Simulation summary

crystal; case; theory; remark; result
amorphous HfO2 with 6.7 OH per nm²; "reaction O-H* + ZnEt2 → O-ZnEt* + C2H6 (ZnEt2 = diethylzinc) at a full inhibitor layer of aniline (bound by aniline + OH* → C6H6N* + H2O; 4.2 per nm²), less one molecule per cell,, 1.19 nm² cell, gas at 10 Pa"; transition-state theory on ωB97M-V//r2SCAN+rVV10; "not checked against measurements; one patch of a glass that a learned potential made; with estimated vibrations"; "E_a(from adsorbed state, 250 °C) in the Arrhenius rate law 0.59 eV; decadic logarithm of the rate coefficient in s⁻¹ for reaction out of the adsorbed state at 250 °C 6.0; log10(k_−1/s⁻¹) for the reverse step at 250 °C -2.7; log10 of the reaction probability per surface collision at 250 °C -3.5"
bare TiN(100); "reaction [C4H9S]* + Mo(CO)6 → [C4H9S]Mo(CO)5* + CO at a full inhibitor layer of butanethiol (bound by BuSH → C4H9S* + ½ H2; 5.6 per nm²), 1.78 nm² cell, gas at 10 Pa"; transition-state theory on r2SCAN+rVV10; "not checked against measurements; from a constrained structure, not a true saddle; its electronic state is in doubt; the reference layer relaxed to a lower form; with estimated vibrations"; "E_a(from adsorbed state, 250 °C) in the Arrhenius rate law 4.97 eV; log10 A (s⁻¹), reaction from the adsorbed state, 250 °C 10.6; decadic logarithm of the rate coefficient in s⁻¹ for reaction out of the adsorbed state at 250 °C -37.3"
clean (111) surface of copper; "reaction Cu(dmap)2 → C10H23CuN2O2* + H* (by C-H scission; Cu(dmap)2 = bis(1-dimethylamino-2-propoxo)copper), 1.48 nm² cell, gas at 10 Pa"; transition-state theory on rev-vdW-DF2//r2SCAN+rVV10; "this method missed its lab check on sticking probabilities; a lower, reacted state exists; with estimated vibrations"; "E_a(from adsorbed state, 250 °C) in the Arrhenius rate law 0.92 eV; decadic logarithm of the rate coefficient in s⁻¹ for reaction out of the adsorbed state at 250 °C 4.0; log10(k_−1/s⁻¹) for the reverse step at 250 °C 7.9; log10 of the reaction probability per surface collision at 250 °C 0.0"
amorphous WO3 surface bearing 4.1 OH groups per square nanometer, a model of the native oxide on W metal; reaction Ru(PhEt)(Et-chd) → Ru(PhEt)* + Et-chd (Ru(PhEt)(Et-chd) = (1-ethyl-1,4-cyclohexadiene)(ethylbenzene)ruthenium), 1.46 nm² cell, gas at 10 Pa; transition-state theory on rev-vdW-DF2//r2SCAN+rVV10; "this method missed its lab check on sticking probabilities; a lower path may exist; an electron probably moves on adsorption; an upper limit; crowded by its periodic images; from a constrained structure, not a true saddle; one patch of a glass that a learned potential made; the adsorbed molecule is an ion; with estimated vibrations"; "E_a(from adsorbed state, 250 °C) in the Arrhenius rate law 1.06 eV; decadic logarithm of the rate coefficient in s⁻¹ for reaction out of the adsorbed state at 250 °C 2.2"
bare W(110); "reaction Mo(NMe2)4 → C8H23MoN4* + H* (by C-H scission; Mo(NMe2)4 = tetrakis(dimethylamido)molybdenum) at a full inhibitor layer of aniline (bound by aniline → C6H6N* + ½ H2; 2.7 per nm²), less one molecule per cell,, 1.48 nm² cell, gas at 10 Pa"; transition-state theory on rev-vdW-DF2//r2SCAN+rVV10; "not checked against measurements; an unconfirmed saddle; its electronic state is in doubt; with estimated vibrations"; "E_a(from adsorbed state, 250 °C) in the Arrhenius rate law 0.53 eV; decadic logarithm of the rate coefficient in s⁻¹ for reaction out of the adsorbed state at 250 °C 3.5"
(0001) surface of ruthenium with all fcc hollow sites occupied by hydrogen atoms; reaction MoOCl4 → MoOCl3* + Cl*, 1.01 nm² cell, gas at 10 Pa; transition-state theory on rev-vdW-DF2//r2SCAN+rVV10; "this method missed its lab check on sticking probabilities; another reaction may be faster; crowded by its periodic images; the adsorbed molecule is an ion; the saddle may be that of another motion"; "E_a(from adsorbed state, 250 °C) in the Arrhenius rate law 0.72 eV; decadic logarithm of the rate coefficient in s⁻¹ for reaction out of the adsorbed state at 250 °C 5.6; log10 of the one-way (forward) rate per site in s⁻¹ at 250 °C, with no reverse reaction 0.0"
amorphous SiO2 with 4.1×10¹⁴ OH/cm²; reaction O-H* + AlHMe2 → O-AlHMe* + CH4 (AlHMe2 = hydridodimethylaluminium), 1.45 nm² cell, gas at 10 Pa; transition-state theory on HSE06-D3(BJ)//r2SCAN+rVV10; "r2SCAN+rVV10 missed its lab check on sticking probabilities; one patch of a glass that a learned potential made; the slab has a lower form"; "E_a(from adsorbed state, 250 °C) in the Arrhenius rate law 0.30 eV; decadic logarithm of the rate coefficient in s⁻¹ for reaction out of the adsorbed state at 250 °C 9.5; log10(k_−1/s⁻¹) for the reverse step at 250 °C 1.4; log10 of the reaction probability per surface collision at 250 °C 0.0"
bare Mo(110); "reaction MoF6 → MoF4* + F* + F* at a full inhibitor layer of aniline (bound by aniline → C6H6N* + ½ H2; 2.6 per nm²), 1.54 nm² cell, gas at 10 Pa"; transition-state theory on r2SCAN+rVV10; "not checked against measurements; each molecule is taken to wait as the bound ion; the adsorbed precursor is ionized, so this holds only at about one per cell; the inhibitors move aside, over an unknown barrier; with estimated vibrations"; "E_a(from adsorbed state, 400 °C) in the Arrhenius rate law 0.85 eV; log10 A (s⁻¹), reaction from the adsorbed state, 400 °C 12.3; decadic logarithm of the rate coefficient in s⁻¹ for reaction out of the adsorbed state at 400 °C 6.0; log10 of the one-way (forward) rate per site in s⁻¹ at 400 °C, with no reverse reaction 4.1"
amorphous TiO2 surface with OH groups at a density of 4.1 nm⁻², following the adsorption step Ru(PhEt)(Et-chd) + O-H* → O-Ru(PhEt)(Et-chd·H)*; reaction Ru(PhEt)(Et-chd·H)* + H2 → RuH(PhEt)(Et-chd·H)* + H* (with that H on an atom that held the fragment), 1.46 nm² cell, gas at 10 Pa; transition-state theory on optB88-vdW//r2SCAN+rVV10; "not checked against measurements; a lower path may exist; one patch of a glass that a learned potential made; the precursor's own reaction is doubtful; with estimated vibrations"; "E_a(from adsorbed state, 250 °C) in the Arrhenius rate law 1.25 eV; log10 of the one-way (forward) rate per site in s⁻¹ at 250 °C, with no reverse reaction -7.5"
wurtzite CoO(0001) with 5.7 bridging OH per nm² (a model of cobalt's native oxide); "reaction O-H* + MoO2Cl2 → O-MoO2Cl* + HCl at a full inhibitor layer of butylphosphonic acid (bound by BuPO3H2 → PC4H10O3* + H*; 2.8 per nm²), 1.40 nm² cell, gas at 10 Pa"; transition-state theory on rev-vdW-DF2//r2SCAN+rVV10; "not checked against measurements; an unconfirmed saddle; its electronic state is in doubt; this method nearly closes the oxide's gap; with estimated vibrations"; "E_a(from adsorbed state, 400 °C) in the Arrhenius rate law 0.78 eV; decadic logarithm of the rate coefficient in s⁻¹ for reaction out of the adsorbed state at 400 °C 7.4; log10 of the reaction probability per surface collision at 400 °C -4.8"
hexagonal-phase La2O3(0001) hydroxylated to 10.0 OH groups/nm²; "reaction O-H* + HfCl4 → O-HfCl3* + HCl at a full inhibitor layer of butanethiol (bound by BuSH + OH* → C4H9S* + H2O; 5.8 per nm²), 1.20 nm² cell, gas at 10 Pa"; transition-state theory on rev-vdW-DF2//r2SCAN+rVV10; "not checked against measurements; a higher saddle may lie on the way; from a constrained structure, not a true saddle; other bonds change too; the slab has a lower form; the surface has many forms, and lower ones may exist; with estimated vibrations"; "E_a(from adsorbed state, 250 °C) in the Arrhenius rate law 2.25 eV; decadic logarithm of the rate coefficient in s⁻¹ for reaction out of the adsorbed state at 250 °C -9.5; log10 of the reaction probability per surface collision at 250 °C -24.1"
β-Si3N4(0001) surface with 6.0 Cl atoms and 6.0 NH groups per nm²; reaction Cl* + RuO4 → RuO4Cl* (bound by one of its O in the place of that Cl), 1.50 nm² cell, gas at 10 Pa; transition-state theory on rev-vdW-DF2//r2SCAN+rVV10; "this method missed its lab check on sticking probabilities; a lower path may exist"; "E_a(from adsorbed state, 250 °C) in the Arrhenius rate law 1.70 eV; decadic logarithm of the rate coefficient in s⁻¹ for reaction out of the adsorbed state at 250 °C -5.0; log10(k_−1/s⁻¹) for the reverse step at 250 °C 0.3; log10 of the one-way (forward) rate per site in s⁻¹ at 250 °C, with no reverse reaction -14.6"
amorphous MoO3 with 4.1 OH per nm² (a model of molybdenum's native oxide); "reaction [C4H12NSi]* + Ru(tmm)(CO)3 → [C4H12NSi]Ru(tmm)(CO)2* + CO (Ru(tmm)(CO)3 = tricarbonyl(trimethylenemethane)ruthenium) at a full inhibitor layer of bis(dimethylamino)dimethylsilane (bound by SiMe2(NMe2)2 + H* → SiC4H12N* + C2H7N; 2.0 per nm²), 1.46 nm² cell, gas at 10 Pa"; transition-state theory on rev-vdW-DF2//r2SCAN+rVV10; "not checked against measurements; an unconfirmed saddle; one patch of a glass that a learned potential made; with estimated vibrations"; "E_a(from adsorbed state, 250 °C) in the Arrhenius rate law 1.67 eV; decadic logarithm of the rate coefficient in s⁻¹ for reaction out of the adsorbed state at 250 °C -2.9; log10(k_−1/s⁻¹) for the reverse step at 250 °C 4.0; log10 of the reaction probability per surface collision at 250 °C -17.3"